{"compound": "Sc2Ni3Zn", "space_group": "P63/mmc", "system": "(10-10) surface, 12.9 Å film", "method": "DFT-HSE06", "work function [eV]": 3.34}